First-principles data

SnGe2O6 in #5 by DFT-PBEsol → static dielectric constant 7.1
Ga2PSb in #166, (11-20) slab, 3.7 Å thick film by optB88-vdW → work function φ 5.06 eV
icosahedral boron arsenide (B6As), tellurium dopant on an arsenic site (Te(As)), substitution level 1/4 by DFT-r2SCAN (remark: doubtful) → total spin magnetic moment of the cell 0.344 μB, highest spin moment of any atom 0.081 μB
C40 TaSi2 in #181 by DFT-PBE → enthalpy of formation -0.47 eV atom⁻¹ [lab value: formation enthalpy -28.5 kcal/mol (hexagonal, 298 K)]
Al4SbPAs2 in #6 by GFN1-xTB (tight binding) → Γ-point frequency of the computational cell's topmost phonon branch 413.1 cm-1
AlScInN3 in P3m1 by DFT-PBE → lattice constant a 3.151 Å, c-axis length 7.690 Å
Ba2SrPt3Sb3 in #155 by LDA+SOC → D(E) averaged from about 0.4 eV below to about 0.4 eV above EF 0.567 states/eV per atom
thortveitite (Sc2Si2O7) in #12, titanium dopant on a scandium site (Ti(Sc)), substitution level 1/6 by DFT-PBE → substitutional energy 2.33 eV
AlB2-type TiB2 in #191, vanadium dopant on a titanium site, substitution level 1/8 by optB86b-vdW → substitutional energy 1.04 eV
MgO, (001) slab, 17.0 Å thick film by DFT (LDA) (remark: doubtful: it includes the strain energy of another functional's geometry) → surface energy per unit area 1.24 J m-2 [lab value: surface energy 1.2 J/m² (rock-salt, (001) face)]
MgHgZn2Te4 in #115, vanadium dopant on a zinc site, substitution level 1/8 by PBEsol+U → total spin magnetic moment of the cell 3 μB, highest spin moment of any atom 2.599 μB
BPC2 in #17 by GLLB-SC → hole conductivity effective mass (directional harmonic mean) 0.328 m0
LaZn3Pb2 in #191 by DFT-PBE (remark: doubtful) → D(E) averaged from about 0.4 eV below to about 0.4 eV above EF 0.490 states/eV per atom
NbS2Cl2 in #12, nanosheet, 1-layer by PBE+D3(BJ) → cleavage energy Ecl 0.28 J m-2
HfVS4 in #7 by DFT-PBEsol → highest spin moment of any atom 1.110 μB
MoCo in #123 by DFT-r2SCAN (remark: doubtful) → D(E) averaged from about 0.2 eV below to about 0.2 eV above EF 0.546 states/eV per atom